DFT results

When B19 TiAu is calculated with rVV10, the total magnetic moment per atom is 0.45 μB per atom.
We ran SCAN on CaLuS2 in R-3m (remark: doubtful: it includes the strain energy of another functional's geometry) and found that its enthalpy of formation is -2.27 eV/atom.